Calculated properties

According to DFT (r2SCAN), titanium pyroarsenate (TiAs<sub>2</sub>O<sub>7</sub>) in C2/c (for T = 600 K) has a frequency at 50% cumulative lattice thermal conductivity of 66 cm^-1 and a frequency at 90% cumulative lattice thermal conductivity of 242 cm^-1. According to r²SCAN+U, manganese(II) tantalate (MnTa<sub>2</sub>O<sub>6</sub>) in Pbcn (for T = 600 K) has a frequency at 50% cumulative lattice thermal conductivity of 57 cm^-1 and a frequency at 90% cumulative lattice thermal conductivity of 234 cm^-1. At the DFT (r2SCAN) level, BaSrLaBiO<sub>6</sub> in Pc (for T = 300 K) shows a frequency at 50% cumulative lattice thermal conductivity of 38 cm^-1 and a frequency at 90% cumulative lattice thermal conductivity of 160 cm^-1. At the DFT (r2SCAN) level, SrLaGa<sub>3</sub>O<sub>7</sub> in Cmm2 (for T = 300 K) shows a frequency at 50% cumulative lattice thermal conductivity of 57 cm^-1 and a frequency at 90% cumulative lattice thermal conductivity of 332 cm^-1.